According to SevenNet-l3i5 (machine-learned potential), monoclinic Ti2LaSbO6 (space group Cm) (at a pressure of 16 GPa) (remark: doubtful) has an atomic volume of 11.4 A^3/atom.